formula & symmetry & functional & result \\
\hline
InGa$_{4}$As$_{4}$Sb & No. 44 & DFT-PBEsol & polycrystalline shear modulus in the Voigt-Reuss-Hill approximation 35.43 GPa; isotropic Young's modulus in the Voigt–Reuss–Hill (VRH) scheme 89.18 GPa; Voigt-Reuss-Hill Poisson ratio ν$_{VRH}$ 0.259; Vickers hardness H$_{V}$ from an empirical formula 5.350 GPa; aggregate compressional wave velocity V$_{P}$ 4.471 km s⁻¹; shear sound speed (polycrystalline) 2.552 km s⁻¹ \\
Cs$_{2}$YbCl$_{4}$ & No. 139 & DFT-PBEsol & polycrystalline shear modulus in the Voigt-Reuss-Hill approximation 9.97 GPa; isotropic Young's modulus in the Voigt–Reuss–Hill (VRH) scheme 25.96 GPa; elastic stiffness c11 52.73 GPa; elastic stiffness c12 6.40 GPa; elastic stiffness c13 9.37 GPa; elastic stiffness c33 40.78 GPa \\
Sn$_{2}$PbTeO$_{4}$Br$_{2}$ & No. 38 & MACE-MPA-0 (machine-learned potential) & polycrystalline shear modulus in the Voigt-Reuss-Hill approximation 17.46 GPa; isotropic Young's modulus in the Voigt–Reuss–Hill (VRH) scheme 46.73 GPa; highest Gamma-point phonon wavenumber of the calculated cell 488.2 cm⁻¹; Voigt-Reuss-Hill Poisson ratio ν$_{VRH}$ 0.338; aggregate compressional wave velocity V$_{P}$ 3.332 km s⁻¹; shear sound speed (polycrystalline) 1.647 km s⁻¹ \\
Mg$_{2}$STe & No. 156 & PET-MAD-S 1.6 (machine-learned potential) & polycrystalline shear modulus in the Voigt-Reuss-Hill approximation 18.19 GPa; isotropic Young's modulus in the Voigt–Reuss–Hill (VRH) scheme 48.02 GPa; elastic stiffness c11 70.70 GPa; elastic stiffness c12 33.02 GPa; elastic stiffness c13 29.67 GPa; elastic stiffness c33 74.23 GPa \\
Mn2PtNi9 & Cmmm & SevenNet-l3i5 (machine-learned potential) & polycrystalline shear modulus in the Voigt-Reuss-Hill approximation 69.47 GPa; isotropic Young's modulus in the Voigt–Reuss–Hill (VRH) scheme 184.4 GPa; highest Gamma-point phonon wavenumber of the calculated cell 265.6 cm⁻¹; Voigt-Reuss-Hill Poisson ratio ν$_{VRH}$ 0.328; aggregate compressional wave velocity V$_{P}$ 5.180 km s⁻¹; shear sound speed (polycrystalline) 2.623 km s⁻¹ \\
Sb$_{2}$Te$_{3}$Se$_{2}$ & No. 8 & rev-vdW-DF2 & polycrystalline shear modulus in the Voigt-Reuss-Hill approximation 8.38 GPa; isotropic Young's modulus in the Voigt–Reuss–Hill (VRH) scheme 20.95 GPa; highest Gamma-point phonon wavenumber of the calculated cell 193.7 cm⁻¹; Voigt-Reuss-Hill Poisson ratio ν$_{VRH}$ 0.250; aggregate compressional wave velocity V$_{P}$ 2.109 km s⁻¹; shear sound speed (polycrystalline) 1.218 km s⁻¹ \\
Zn$_{8}$S$_{5}$Te$_{3}$ & No. 8 & DFT-PBEsol & polycrystalline shear modulus in the Voigt-Reuss-Hill approximation 28.44 GPa; isotropic Young's modulus in the Voigt–Reuss–Hill (VRH) scheme 74.33 GPa; Voigt-Reuss-Hill Poisson ratio ν$_{VRH}$ 0.307 \\
Y$_{2}$ScN$_{3}$ & No. 164 & DFT-PBEsol & polycrystalline shear modulus in the Voigt-Reuss-Hill approximation 133.5 GPa; isotropic Young's modulus in the Voigt–Reuss–Hill (VRH) scheme 321.6 GPa; elastic stiffness c11 354.6 GPa; elastic stiffness c12 95.40 GPa; elastic stiffness c13 92.05 GPa; elastic stiffness c33 366.1 GPa \\
TaMo$_{6}$ & No. 139 & SevenNet-0 (machine-learned potential) & polycrystalline shear modulus in the Voigt-Reuss-Hill approximation 28.82 GPa; isotropic Young's modulus in the Voigt–Reuss–Hill (VRH) scheme 82.50 GPa; elastic stiffness c11 267.2 GPa; elastic stiffness c12 180.5 GPa; elastic stiffness c13 168.8 GPa; elastic stiffness c33 237.4 GPa \\
Rb$_{3}$K$_{2}$CuAsP & No. 160 & GAM & polycrystalline shear modulus in the Voigt-Reuss-Hill approximation 7.00 GPa; isotropic Young's modulus in the Voigt–Reuss–Hill (VRH) scheme 18.16 GPa; highest Gamma-point phonon wavenumber of the calculated cell 306.3 cm⁻¹; mixing energy relative to Rb$_{3}$K$_{2}$CuP$_{2}$ and Rb$_{3}$K$_{2}$CuAs$_{2}$ in the R$\bar{3}$m structure 0.451 meV atom⁻¹; Voigt-Reuss-Hill Poisson ratio ν$_{VRH}$ 0.298; aggregate compressional wave velocity V$_{P}$ 2.826 km s⁻¹ \\
La$_{6}$IrCo & No. 148 & PET-OMat-S (machine-learned potential) & polycrystalline shear modulus in the Voigt-Reuss-Hill approximation 11.79 GPa; isotropic Young's modulus in the Voigt–Reuss–Hill (VRH) scheme 31.77 GPa; elastic stiffness c11 48.98 GPa; elastic stiffness c12 26.16 GPa; elastic stiffness c13 26.30 GPa; elastic stiffness c33 57.49 GPa \\
FeNb$_{2}$S$_{6}$ & No. 8 & r2SCAN+D3(BJ) & polycrystalline shear modulus in the Voigt-Reuss-Hill approximation 28.59 GPa; isotropic Young's modulus in the Voigt–Reuss–Hill (VRH) scheme 72.50 GPa; Voigt-Reuss-Hill Poisson ratio ν$_{VRH}$ 0.268 \\